{"formula": "C2Mn6N", "sg": "P-31m", "xc": "r2SCAN meta-GGA", "principal EFG component Vzz at the N site [×10²¹ V/m²]": 0.23, "EFG asymmetry parameter η at the N site": 0.00, "N quadrupolar coupling constant CQ (absolute value) [MHz]": 0.114, "highest pure quadrupole resonance frequency of nitrogen [MHz]": 0.085}
{"formula": "Bi3BrSr5", "sg": "P63/mcm", "xc": "r2SCAN+rVV10", "principal EFG component Vzz at the Bi site [×10²¹ V/m²]": -18.5, "EFG asymmetry parameter η at the Bi site": 0.25, "Bi quadrupolar coupling constant CQ (absolute value) [MHz]": 189, "highest pure quadrupole resonance frequency of bismuth [MHz]": 31.3, "principal EFG component Vzz at the Br site [×10²¹ V/m²]": 1.91, "EFG asymmetry parameter η at the Br site": 0.00}
{"formula": "V3AuN", "sg": "Cmmm", "xc": "r2SCAN meta-GGA", "principal EFG component Vzz at the N site [×10²¹ V/m²]": -0.25, "EFG asymmetry parameter η at the N site": 0.45, "N quadrupolar coupling constant CQ (absolute value) [MHz]": 0.126, "highest pure quadrupole resonance frequency of nitrogen [MHz]": 0.108}
{"formula": "Ba2NpO6Pt", "sg": "C2/m", "xc": "r2SCAN+U", "principal EFG component Vzz at the Ba site [×10²¹ V/m²]": -10.3, "EFG asymmetry parameter η at the Ba site": 0.24, "Ba quadrupolar coupling constant CQ (absolute value) [MHz]": 58.6, "highest pure quadrupole resonance frequency of barium [MHz]": 29.6}
{"formula": "Se2Te", "sg": "C2/m", "xc": "r2SCAN+rVV10", "principal EFG component Vzz at the Te site [×10²¹ V/m²]": -112, "EFG asymmetry parameter η at the Te site": 0.04, "principal EFG component Vzz at the Se site [×10²¹ V/m²]": 37.2, "EFG asymmetry parameter η at the Se site": 0.03}
{"formula": "BaPdS3Sc", "sg": "Cmcm", "xc": "r2SCAN meta-GGA", "principal EFG component Vzz at the Ba site [×10²¹ V/m²]": 5.12, "EFG asymmetry parameter η at the Ba site": 0.49, "Ba quadrupolar coupling constant CQ (absolute value) [MHz]": 29.2, "highest pure quadrupole resonance frequency of barium [MHz]": 15.2, "principal EFG component Vzz at the Sc site [×10²¹ V/m²]": 1.17, "EFG asymmetry parameter η at the Sc site": 0.15}
{"formula": "Sc3RhIn3Si2", "sg": "P-62m", "xc": "r2SCAN meta-GGA", "principal EFG component Vzz at the Sc site [×10²¹ V/m²]": 1.09, "EFG asymmetry parameter η at the Sc site": 0.93, "Sc quadrupolar coupling constant CQ (absolute value) [MHz]": 5.77, "highest pure quadrupole resonance frequency of scandium [MHz]": 1.12, "principal EFG component Vzz at the Rh site [×10²¹ V/m²]": 2.98, "EFG asymmetry parameter η at the Rh site": 0.00}
{"formula": "I6PaV", "sg": "P-31m", "xc": "r2SCAN+U+rVV10", "principal EFG component Vzz at the V site [×10²¹ V/m²]": -0.10, "EFG asymmetry parameter η at the V site": 0.00, "V quadrupolar coupling constant CQ (absolute value) [MHz]": 0.126, "highest pure quadrupole resonance frequency of vanadium [MHz]": 0.027, "principal EFG component Vzz at the I site [×10²¹ V/m²]": -20.0, "EFG asymmetry parameter η at the I site": 0.84}
{"formula": "AgF2Li", "sg": "C2/m", "xc": "r2SCAN meta-GGA", "principal EFG component Vzz at the F site [×10²¹ V/m²]": 7.86, "EFG asymmetry parameter η at the F site": 0.06}
{"formula": "BiSZr2", "sg": "R3m", "xc": "r2SCAN meta-GGA", "principal EFG component Vzz at the Bi site [×10²¹ V/m²]": -14.0, "EFG asymmetry parameter η at the Bi site": 0.00, "Bi quadrupolar coupling constant CQ (absolute value) [MHz]": 143, "highest pure quadrupole resonance frequency of bismuth [MHz]": 23.8, "principal EFG component Vzz at the S site [×10²¹ V/m²]": -1.60, "EFG asymmetry parameter η at the S site": 0.00}
{"formula": "La2Sc4Si3O2", "sg": "I4/mmm", "xc": "r2SCAN meta-GGA", "principal EFG component Vzz at the La site [×10²¹ V/m²]": 0.18, "EFG asymmetry parameter η at the La site": 0.00, "La quadrupolar coupling constant CQ (absolute value) [MHz]": 0.918, "highest pure quadrupole resonance frequency of lanthanum [MHz]": 0.197, "principal EFG component Vzz at the Sc site [×10²¹ V/m²]": -2.72, "EFG asymmetry parameter η at the Sc site": 0.21}
{"formula": "FeK3O2", "sg": "P41212", "xc": "r2SCAN meta-GGA", "principal EFG component Vzz at the Fe site [×10²¹ V/m²]": -13.8, "EFG asymmetry parameter η at the Fe site": 0.07, "principal EFG component Vzz at the O site [×10²¹ V/m²]": -0.71, "EFG asymmetry parameter η at the O site": 0.88, "O quadrupolar coupling constant CQ (absolute value) [MHz]": 0.437, "highest pure quadrupole resonance frequency of oxygen [MHz]": 0.118}
{"formula": "AgCuSb2Sr", "sg": "I-4m2", "xc": "r2SCAN+rVV10", "principal EFG component Vzz at the Sr site [×10²¹ V/m²]": 0.52, "EFG asymmetry parameter η at the Sr site": 0.00, "Sr quadrupolar coupling constant CQ (absolute value) [MHz]": 3.85, "highest pure quadrupole resonance frequency of strontium [MHz]": 0.642, "principal EFG component Vzz at the Cu site [×10²¹ V/m²]": -0.55, "EFG asymmetry parameter η at the Cu site": 0.00}
{"formula": "AlBa5O11Ru2", "sg": "Pnma", "xc": "r2SCAN meta-GGA", "principal EFG component Vzz at the Al site [×10²¹ V/m²]": -1.55, "EFG asymmetry parameter η at the Al site": 0.70, "Al quadrupolar coupling constant CQ (absolute value) [MHz]": 5.51, "highest pure quadrupole resonance frequency of aluminum [MHz]": 1.53}
{"formula": "Co2FeIr", "sg": "P4/mmm", "xc": "r2SCAN meta-GGA", "principal EFG component Vzz at the Fe site [×10²¹ V/m²]": 2.17, "EFG asymmetry parameter η at the Fe site": 0.00, "principal EFG component Vzz at the Co site [×10²¹ V/m²]": 2.95, "EFG asymmetry parameter η at the Co site": 0.65, "Co quadrupolar coupling constant CQ (absolute value) [MHz]": 29.9, "highest pure quadrupole resonance frequency of cobalt [MHz]": 6.13}
{"formula": "Ta3CSb", "sg": "Cmcm", "xc": "r2SCAN meta-GGA", "principal EFG component Vzz at the C site [×10²¹ V/m²]": -1.08, "EFG asymmetry parameter η at the C site": 0.01, "principal EFG component Vzz at the Sb site [×10²¹ V/m²]": 3.46, "EFG asymmetry parameter η at the Sb site": 0.11, "Sb quadrupolar coupling constant CQ (absolute value) [MHz]": 45.5, "highest pure quadrupole resonance frequency of antimony [MHz]": 13.6}